First-principles data

At the PBEsol level, a neutral vacant N site (site 7 of 8) in ZrGe2Si3N8 (Pm) (42-atom host supercell, chemical potentials taken from the elemental phases) shows a formation energy of 3.50 eV.